Simulation summary

Compound  Space group  Case  Theory  Work function φ [eV]
BiMo3Te3  Imma, orthorhombic  (001) slab  r²SCAN+rVV10  4.60